DD-PBE0 on HSE06 geometries gives the (Si_Hf–Oᵢ) defect complex in baddeleyite-type HfO₂ (defect charge -1, electron spin 1/2, point symmetry ~C1) (remark: this charge is never the stable one) a net spin on all the Hf atoms of -0.02 electrons, a net spin on all the O atoms of 1.00 electrons and a net spin on all the Si atoms of 0.01 electrons.